Computed values

With r2SCAN+U, we obtain for CaCu3O4 in Pm-3n, No. 223 a density of 5.71 g/cm³ and an energy above competing phases of -10 meV/atom.

With r²SCAN, we obtain for LiSc2TaO6 in Pmn2_1, No. 31 a magnetic moment of 0.0 μB per atom.

With r2SCAN+rVV10, we obtain for hafnium oxynitrate in Pbcn, No. 60 a formation energy of -1.3 eV per atom.

Calculations on ScWP2 in P1 with r2SCAN+rVV10 yield a volume of 17 Å³ per atom.

With r2SCAN+rVV10, we obtain for MgMoF8 in P2/c, No. 13 a formation energy of -3.0 eV per atom.

Calculations on Ag11Au5Te8 in C2, No. 5 with HSE06 yield a theoretical band gap of 0.5 eV.

Calculations on the Pd2NiIn(111) surface in Fm-3m, No. 225 (no spin) with PBEsol yield a surface energy of 1.7 J/m².

With r²SCAN, we obtain for Y2CoTi2N5 in Cmcm, No. 63 a magnetic moment of 0.0 μB per atom.